Computed values

Interstitial Ta in zinc-blende GaAs (F-43m) (charge +1, spin 1, about C3v symmetry, nucleus: As with 4 Ga at 2.47 to 2.55 Å and 1 Ta at 2.83 Å, 2.83 Å from the atom with the most spin, mean of 3 alike) was studied in PBEsol on HSE06 geometries, where its quadrupole coupling eQVzz/h of ⁷⁵As equals 17.2 MHz and its net spin on the atom (in its Voronoi cell) equals 0.098 electrons.